DFT results

Task: estimate the r2SCAN result for the (101) surface plane of SrSc₂Te₄ (space group No. 62).
Answer: surface energy σ 0.54 J/m²

Q: What does ensemble Monte Carlo (on r2SCAN's valleys corrected by HSE06) give for Zn₂Ge₂As₃P (space group No. 5)?
A: The v_drift (electrons, F = 100 kV/cm) is 0.63 10⁷ cm/s.

Task: estimate the r2SCAN result for orthorhombic indium vanadate.
Answer: E_f -2.28 eV per atom

Q: What does r2SCAN, from the optical spectrum give for NbVCo (space group No. 63) (wavelength: 555, thickness: 200)?
A: The free-carrier plasma energy is 2.04 eV.

Experimentally, ZnGeP2 (I-42d) has a thermal conductivity of 0.35 W/(cm K) (chalcopyrite, single crystal).
Task: estimate the Boltzmann equation in the hybrid HSE06 result for chalcopyrite ZnGeP2 (space group I-42d).
Answer: κ_L anisotropy (max/min) at 300 K from the HSE06 phonon BTE 1.04, lowest directional lattice thermal conductivity at 300 K from the Boltzmann transport equation with HSE06 40.29 W/(m·K), mode-averaged phonon linewidth normalized by frequency at 300 K with the HSE06 hybrid functional 0.7 % and HSE06-BTE ⟨κ_l⟩ at 300 K 40.89 W/(m·K)

Q: What does r2SCAN give for Mg₂VO₃ (space group No. 164)?
A: The atomic volume is 9.4 Å³/atom.

Task: estimate the r2SCAN result for Sc₄Pt₂In₅ (space group No. 55).
Answer: E_f -0.79 eV per atom

Task: estimate the r2SCAN result for the (011̄2) surface plane of Na₂ZnIn₃ (space group No. 166).
Answer: electron work function 3.48 eV

Q: What does r2SCAN give for SFMO (space group No. 225)?
A: The E_f is -2.59 eV per atom.

Q: What does r2SCAN give for ZnInON (space group No. 156)?
A: The bulk modulus is 138 GPa.

Q: What does r2SCAN, of the electrons alone, at long wavelengths give for InSbTe₃ (space group No. 160)?
A: The Δn is 0.686 and the n is 4.884.

Task: estimate the r2SCAN result for the (110) surface of TaW3 (space group Immm).
Answer: electron work function 4.40 eV